Cd2Sn2SbP3 (space group C2), at 600 K; r2SCAN+rVV10; intragrain lattice thermal conductivity along a for a grain size of 100 nm: 1.9 W m-1 K-1; phonon thermal conductivity in the b direction inside one 100 nm grain: 1.8 W m-1 K-1; grain-interior phonon thermal conductivity parallel to c at 100 nm grain size: 2.0 W m-1 K-1
SrCoN3 (space group C2/m); r²SCAN; Sr-projected mean phonon frequency: 124 cm^-1; Co-projected mean phonon frequency: 263 cm^-1; N-projected mean phonon frequency: 553 cm^-1